Calculated properties

r²SCAN gives a TaMoVO6(100) slab (P-42_1m, no. 113) (d_slab = 7.1 Å) a ⟨dNN⟩ of 1.869 angstrom, a slab thickness between the outermost nuclei of 7.329 angstrom and a minimum nearest-neighbour distance of 1.786 angstrom.

GGA-PBEsol gives a NiCo5Ir(100) slab (I4mm, no. 107) (d_slab = 6.3 Å) a ⟨dNN⟩ of 2.375 angstrom, a slab thickness between the outermost nuclei of 5.106 angstrom and a minimum nearest-neighbour distance of 2.314 angstrom.

GGA-PBEsol gives a thin (110)-oriented layer of BaVS3 (barium vanadium trisulfide) (~11 Å thick, outermost S replaced by Te) a ⟨dNN⟩ of 2.471 angstrom, a thickness excluding van der Waals radii of 10.47 angstrom and a distance from a substituted site to the nearest host atom in the film of 2.620 angstrom.

r²SCAN predicts that an Al2AuTi3(110) slab (P4/mmm, no. 123) (d_slab = 4.0 Å) has a ⟨dNN⟩ of 2.746 angstrom, a slab thickness between the outermost nuclei of 1.923 angstrom and a minimum nearest-neighbour distance of 2.729 angstrom.

r²SCAN predicts that a MoTi3C4(100) slab (I4/mmm, no. 139) (d_slab = 8.6 Å) has a ⟨dNN⟩ of 2.091 angstrom, a slab thickness between the outermost nuclei of 6.553 angstrom and a minimum nearest-neighbour distance of 1.946 angstrom.

r²SCAN predicts that a HgPb2O2Cl2(010) slab (C2/m, no. 12) (d_slab = 5.8 Å) has a ⟨dNN⟩ of 2.352 angstrom, a slab thickness between the outermost nuclei of 4.132 angstrom and a minimum nearest-neighbour distance of 1.999 angstrom.

r²SCAN+D3(BJ) predicts that a 2D slab of HfSe5 (Cmcm, no. 63) (2L) has a ⟨dNN⟩ of 2.539 angstrom, a thickness excluding van der Waals radii of 12.06 angstrom and a mean interlayer distance of 6.876 angstrom.

r²SCAN gives an In2Pd(100) slab (I4/mcm, no. 140) (d_slab = 13.1 Å) a ⟨dNN⟩ of 2.754 angstrom, a slab thickness between the outermost nuclei of 11.72 angstrom and a minimum nearest-neighbour distance of 2.720 angstrom.

r²SCAN gives a Hg3STe2(100) slab (Imm2, no. 44) (d_slab = 11.2 Å) a ⟨dNN⟩ of 2.629 angstrom, a slab thickness between the outermost nuclei of 9.589 angstrom and a minimum nearest-neighbour distance of 2.486 angstrom.

r²SCAN gives a W8V(110) slab (I4/mmm, no. 139) (d_slab = 13.3 Å) a ⟨dNN⟩ of 2.676 angstrom, a slab thickness between the outermost nuclei of 10.98 angstrom and a minimum nearest-neighbour distance of 2.644 angstrom.

GGA-PBEsol gives a Pt2MnTa(100) slab (I4/mmm, no. 139) (d_slab = 3.9 Å) a ⟨dNN⟩ of 2.667 angstrom, a slab thickness between the outermost nuclei of 2.445 angstrom and a minimum nearest-neighbour distance of 2.641 angstrom.

HSE gives an ordered TlCl0.6Br0.4(010) slab (C2/m, no. 12) (d_slab = 6.6 Å) a ⟨dNN⟩ of 3.012 angstrom, a slab thickness between the outermost nuclei of 5.917 angstrom and a minimum nearest-neighbour distance of 2.944 angstrom.